Calculated properties

## S adatom on freestanding monolayer 1T-SnS2
HSE06 hybrid DFT results
remark: one charge is never the lowest in HSE06 (negative U); such values missed their lab check
trap level E_t − E_v (2+/+): 0.79 eV
trap depth E_c − E_t (2+/+): 1.74 eV
(+2/+1) charge transition level relative to the vacuum level: -6.66 eV
trap level E_t − E_v (+/0): 0.68 eV
trap depth E_c − E_t (+/0): 1.85 eV
(+1/0) charge transition level relative to the vacuum level: -6.77 eV

## amorphous HfO2 with 6.7 OH/nm², reaction C3H9OSi* + H* → C3H10OSi at a full inhibitor layer of (dimethylamino)trimethylsilane (bound by SiMe3(NMe2) + H* → SiC3H9* + C2H7N; 2.5 per nm²), 1.19 nm² cell
optB88-vdW//r2SCAN+rVV10 results
remark: r2SCAN+rVV10 missed its lab check on layers' densities and losses; one patch of a glass that a learned potential made
energy barrier to reaction: 0.74 eV
ΔE_r (products adsorbed on the surface): 0.72 eV
energy change of reaction, with the gaseous product released from the surface: 2.25 eV
reaction energy for desorption of the gaseous product: 1.53 eV

## reaction SiN(CH3)2* → N(CH3)2* + Si* on Si-terminated PtSi(011) (axes b < a < c)
optB88-vdW//rev-vdW-DF2 results
remark: not checked against measurements
reaction energy E_rxn, non-interacting separate adsorbates: -0.04 eV

## amorphous InGaZnO4 of low density (5.53 g/cm³), O atom (bonded to 2 In, 1 Ga and 1 Zn; 3.64 Å from the defect) at interstitial H (charge -1; as a hydroxyl; nearest metals Zn at 2.4 Å, Ga at 2.4 Å, Ga at 2.5 Å, Ga at 2.6 Å and In at 2.7 Å)
r2SCAN meta-GGA results
remark: such values missed their lab check; a learned potential made the glass; metals trap two of the electrons, and in HSE06 such forms are almost never as stable as charge +1; includes a lasting rearrangement of the glass
¹⁷O C_Q: 2.71 MHz
EFG asymmetry parameter η: 0.73

## AlN(10-10), with one OH on each top Al and one H on each top N, band of the bend of OH bonded to Al (mixed with the Al-O stretch of OH bonded to Al; 6 modes per cell), 0.9 nm² cell
r2SCAN+rVV10 results
harmonic vibrational frequency (intensity-weighted average): 854 1/cm
ω_harm (D in place of H): 625 1/cm

## amorphous Al2O3 with 7.2 OH/nm², reaction [C2H5O]* + MoO2Cl2 → Cl* + [C2H5O]MoO2Cl at a full inhibitor layer of ethanol (bound by EtOH + OH* → C2H5O* + H2O; 5.4 per nm²), less one molecule per cell,, 1.11 nm² cell
HSE06-D3(BJ)//r2SCAN+rVV10 results
remark: not checked against measurements; one patch of a glass that a learned potential made; the slab has a lower form
TS energy relative to separated reactants: -0.63 eV
activation barrier from the adsorbed state: 0.32 eV
ΔE, separated reactants → adsorbed products: -0.96 eV
reaction energy from the separated reactants to the separated products: -0.39 eV

## a free-standing (101) film of 8 cation layers cut from polar orthorhombic (Pca21) ZrO2, polar axis c, 1×2 cell, with 1 × (O²⁻ added on the positive face and O²⁻ taken off on the negative face) per 74 Å² cell
one-shot HSE06 on r2SCAN+rVV10 orbitals and geometries results
remark: not checked against measurements; the k-mesh can miss a band edge
electron affinity from the bulk CBM at the positive polar surface: 1.98 eV
electron affinity from the bulk CBM at the negative polar surface: 1.57 eV

## Al1 Mo3 in Pm-3n, site-exchange disorder, long-range order parameter 0.75, where 1 is ordered and 0 random
GGA-PBEsol results
typical nearest-neighbour Al–Al separation: 2.75 angstrom
typical distance d(Al–Mo) to the closest Mo atom: 2.73 angstrom
typical nearest-neighbour Mo–Mo separation: 2.45 angstrom